Computed values

a complex of one oxygen vacancy and 2 fluorine atoms near the interface of amorphous SiO₂ with the β-Ga₂O₃(2̄01) substrate (β-Ga₂O₃, d = 1.0 Å from interface 1) was studied in r2SCAN (remark: one site in one model; not checked against measurements), where its binding energy (positive if bound) relative to 2 free F atoms (charge 0 before and after) equals 9.93 eV, its binding energy (positive if bound) relative to 2 free F atoms (Fermi level at the VBM of β-Ga2O3) equals 6.84 eV, its binding energy (positive if bound) relative to 2 free F atoms (Fermi level at mid-gap of β-Ga2O3) equals 9.86 eV and its binding energy (positive if bound) relative to 2 free F atoms (Fermi level at the CBM of β-Ga2O3) equals 9.93 eV.